We ran r2SCAN meta-GGA on Ac2MgGeO6 (P4/mmm) and found that its avg. Bader vol. (Mg) is 4.3 Å³, its avg. Bader vol. (Ac) is 19.8 Å³, its avg. Bader vol. (Ge) is 5.9 Å³ and its avg. Bader vol. (O) is 12.2 Å³.

We ran r2SCAN meta-GGA on La3Ru2Zn (P4/mmm) and found that its avg. Bader vol. (La) is 22.1 Å³, its avg. Bader vol. (Ru) is 25.6 Å³ and its avg. Bader vol. (Zn) is 25.6 Å³.

When Cu2S (dicopper sulfide) (R-3m) is calculated with r2SCAN meta-GGA, the avg. Bader vol. (Cu) is 16.7 Å³ and the avg. Bader vol. (S) is 26.8 Å³.

When CsZnBe3F9 (P-6c2) is calculated with r2SCAN meta-GGA, the avg. Bader vol. (Cs) is 35.5 Å³, the avg. Bader vol. (Zn) is 8.5 Å³, the avg. Bader vol. (Be) is 1.3 Å³ and the avg. Bader vol. (F) is 15.5 Å³.

We ran r2SCAN meta-GGA on CaMgPdAg (F-43m) and found that its avg. Bader vol. (Ca) is 12.8 Å³, its avg. Bader vol. (Mg) is 7.4 Å³, its avg. Bader vol. (Pd) is 31.2 Å³ and its avg. Bader vol. (Ag) is 28.9 Å³.

When CaY2Pd2 (P4/mbm) is calculated with r2SCAN meta-GGA, the avg. Bader vol. (Ca) is 17.1 Å³, the avg. Bader vol. (Y) is 18.7 Å³ and the avg. Bader vol. (Pd) is 33.7 Å³.

When BaSr2GaO (P4/mmm) is calculated with r2SCAN+rVV10, the avg. Bader vol. (Ba) is 29.1 Å³, the avg. Bader vol. (Sr) is 21.7 Å³, the avg. Bader vol. (Ga) is 52.1 Å³ and the avg. Bader vol. (O) is 16.4 Å³.

We ran r2SCAN meta-GGA on Cs2GeP4O13 (P-1) and found that its avg. Bader vol. (Cs) is 36.1 Å³, its avg. Bader vol. (Ge) is 5.8 Å³, its avg. Bader vol. (P) is 2.9 Å³ and its avg. Bader vol. (O) is 16.2 Å³.

When Ag2CuAsO4 (P1) is calculated with r2SCAN meta-GGA, the avg. Bader vol. (Ag) is 18.5 Å³, the avg. Bader vol. (Cu) is 11.3 Å³, the avg. Bader vol. (As) is 7.6 Å³ and the avg. Bader vol. (O) is 13.0 Å³.

When KYb(C2O4)2·4H2O (C2/c) is calculated with r2SCAN+rVV10, the avg. Bader vol. (K) is 19.6 Å³, the avg. Bader vol. (Yb) is 11.8 Å³, the avg. Bader vol. (H) is 2.0 Å³, the avg. Bader vol. (C) is 5.3 Å³ and the avg. Bader vol. (O) is 17.1 Å³.

We ran r2SCAN meta-GGA on MnZn2Ga (P4/mmm) and found that its avg. Bader vol. (Mn) is 12.6 Å³, its avg. Bader vol. (Zn) is 13.8 Å³ and its avg. Bader vol. (Ga) is 15.7 Å³.

We ran r2SCAN+rVV10 on CsKSn2Sb2 (P3m1) and found that its avg. Bader vol. (Cs) is 40.7 Å³, its avg. Bader vol. (K) is 23.8 Å³, its avg. Bader vol. (Sn) is 39.2 Å³ and its avg. Bader vol. (Sb) is 43.5 Å³.

We ran r2SCAN meta-GGA on Ti6Ga2C (P-62m) and found that its avg. Bader vol. (Ti) is 12.4 Å³, its avg. Bader vol. (Ga) is 22.0 Å³ and its avg. Bader vol. (C) is 14.3 Å³.

We ran r2SCAN meta-GGA on ZrRh2Pt (P4/mmm) and found that its avg. Bader vol. (Zr) is 11.6 Å³, its avg. Bader vol. (Rh) is 15.9 Å³ and its avg. Bader vol. (Pt) is 18.4 Å³.

When Pt8In2P (P4/mmm) is calculated with r2SCAN meta-GGA, the avg. Bader vol. (Pt) is 17.3 Å³, the avg. Bader vol. (In) is 12.8 Å³ and the avg. Bader vol. (P) is 10.9 Å³.

We ran r2SCAN+rVV10 on Ba6PdPt2 (P-31m) and found that its avg. Bader vol. (Ba) is 45.8 Å³, its avg. Bader vol. (Pd) is 42.3 Å³ and its avg. Bader vol. (Pt) is 42.9 Å³.

We ran r2SCAN meta-GGA on Ti6RhTe2 (P-62m) and found that its avg. Bader vol. (Ti) is 12.7 Å³, its avg. Bader vol. (Rh) is 26.0 Å³ and its avg. Bader vol. (Te) is 29.0 Å³.

When Cs5AuI4 (I4/m) is calculated with r2SCAN+rVV10, the avg. Bader vol. (Cs) is 42.1 Å³, the avg. Bader vol. (Au) is 55.0 Å³ and the avg. Bader vol. (I) is 63.4 Å³.

When B1 cerium monoantimonide is calculated with r2SCAN+rVV10, the avg. Bader vol. (Ce) is 23.5 Å³ and the avg. Bader vol. (Sb) is 43.6 Å³.

We ran r2SCAN+rVV10 on Rb6Zn4Sn5S17 (I-4m2) and found that its avg. Bader vol. (Rb) is 28.6 Å³, its avg. Bader vol. (Zn) is 13.2 Å³, its avg. Bader vol. (Sn) is 18.0 Å³ and its avg. Bader vol. (S) is 34.2 Å³.

When Ag3Au2Zn (Cmmm) is calculated with r2SCAN meta-GGA, the avg. Bader vol. (Ag) is 16.2 Å³, the avg. Bader vol. (Au) is 19.8 Å³ and the avg. Bader vol. (Zn) is 12.7 Å³.

We ran r2SCAN meta-GGA on YbSeO4 (Cmcm) and found that its avg. Bader vol. (Yb) is 14.2 Å³, its avg. Bader vol. (Se) is 8.7 Å³ and its avg. Bader vol. (O) is 15.1 Å³.

When AlSCl7 (Pc) is calculated with r2SCAN+rVV10, the avg. Bader vol. (Al) is 4.5 Å³, the avg. Bader vol. (S) is 14.2 Å³ and the avg. Bader vol. (Cl) is 31.9 Å³.

We ran r2SCAN meta-GGA on Eu2Ti2O7 pyrochlore and found that its avg. Bader vol. (Eu) is 14.6 Å³, its avg. Bader vol. (Ti) is 6.9 Å³ and its avg. Bader vol. (O) is 12.8 Å³.